Calculated properties

BiInO2S (P4mm), on the lattice of BiGaO2S | HSE06+BSE | n_BSE(589 nm): 2.868
NiAu3Al8 (#221) | PET-OMat-S (machine-learned potential) | formation energy per atom: -0.45 eV per atom